Crystal	Case	Theory	d_min(Hf_ads-Ag_surf) [Å]	d_min(Cl_ads-Ag_surf) [Å]	Largest change in Hf-Cl bond length on adsorption [Å]
HfCl4 adsorbed on bare Ag(111)	coverage 0.87 per nm², intact	r²SCAN+rVV10	2.76	2.74	0.158